With r2SCAN+SOC, we obtain for p-type carriers in BS2 (P2_1/c) a Seebeck coefficient at 300 K (doping 1e+18 per cm³) of 684 μV/K, a Seebeck coefficient at 300 K (doping 1e+19 per cm³) of 486 μV/K, a Seebeck coefficient at 300 K (doping 1e+20 per cm³) of 291 μV/K and a Seebeck coefficient at 300 K (doping 1e+21 per cm³) of 111 μV/K.

Calculations on Na2MnSiO4 (Pc) with HSE06 yield an electronic permittivity of 2.57, a refractive index of 1.60, a birefringence of 0.021, a reflectance below the gap of 0.054 and an electronic polarisability of 8.59 Å³ per formula unit.

With r2SCAN+U and HSE06, we obtain for Cr2Ti4O11 (chromium titanium oxide) (P-1) a static dielectric constant of 48.1.

Calculations on ZnMnSi2O6 (C2/c) with r2SCAN+U and HSE06 yield a static dielectric constant of 7.4.

With HSE06+SOC, we obtain for electrons in BiRhS (P213) a Seebeck coefficient at 600 K (doping 1e+18 per cm³) of -621 μV/K, a Seebeck coefficient at 600 K (doping 1e+19 per cm³) of -538 μV/K, a Seebeck coefficient at 600 K (doping 1e+20 per cm³) of -342 μV/K and a Seebeck coefficient at 600 K (doping 1e+21 per cm³) of -154 μV/K.

Calculations on CoMnCr4S8 (cobalt manganese chromium sulfide) (F-43m) (at T = 600 K) with r²SCAN yield a lattice thermal conductivity of 9.3 W/(m K), an isotopically pure lattice thermal conductivity of 9.3 W/(m K), a lattice thermal conductivity in 100 nm grains of 5.1 W/(m K), a lattice thermal diffusivity of 4.1 mm²/s, an isochoric heat capacity of 2.24 MJ/(m³ K) and a heat capacity weighted anharmonic linewidth percent of frequency of 1.2.

With HSE06+SOC, we obtain for free carriers (electrons) in Li2O2 (lithium oxide) (Pnma) a Seebeck coefficient at 300 K (doping 1e+18 per cm³) of -728 μV/K, a Seebeck coefficient at 300 K (doping 1e+19 per cm³) of -529 μV/K, a Seebeck coefficient at 300 K (doping 1e+20 per cm³) of -331 μV/K and a Seebeck coefficient at 300 K (doping 1e+21 per cm³) of -139 μV/K.

With r2SCAN+SOC, we obtain for p-type carriers in SrGa2Se4 (strontium gallium selenide) (Cccm) a Seebeck coefficient at 300 K (doping 1e+18 per cm³) of 610 μV/K, a Seebeck coefficient at 300 K (doping 1e+19 per cm³) of 413 μV/K, a Seebeck coefficient at 300 K (doping 1e+20 per cm³) of 221 μV/K and a Seebeck coefficient at 300 K (doping 1e+21 per cm³) of 63 μV/K.